{"compound": "alpha-Ga4GeO8", "space_group": "C2/m", "system": "neutral Ga vacancy (6-fold site), 26-atom cell", "method": "DFT (PBEsol)", "mean outward relaxation of the nearest neighbours around the defect [Å]": 0.147, "largest displacement of a host atom [Å]": 0.304}
{"compound": "MoTiN2", "space_group": "No. 156", "system": "neutral N vacancy defect (Vac_{N}) (site 2 of 4), 32-atom supercell", "method": "r2SCAN meta-GGA", "mean outward relaxation of the nearest neighbours around the defect [Å]": 0.013, "largest displacement of a host atom [Å]": 0.051}